{"formula": "O2* splitting into 2 O* on Ir(211) precovered with 1.6 MeCp per nm²", "case": "slab cell with a surface area of 1.82 nm²", "xc": "rev-vdW-DF2", "remark": "not checked against measurements; an adsorbed state may be short-lived", "reaction energy at infinite separation of the adsorbed species [eV]": -2.63}